{"formula": "In₂Pt₉Co", "sg": "P4/mmm, no. 123", "xc": "r²SCAN", "K0 [GPa]": 226}
{"formula": "Zn₂HoCeAs₂O₂", "sg": "P4mm, no. 99", "xc": "r²SCAN", "Ho–O nearest-neighbor distance [Å]": 2.24, "Ce–O nearest-neighbor distance [Å]": 2.34, "Zn–As nearest-neighbor distance [Å]": 2.54}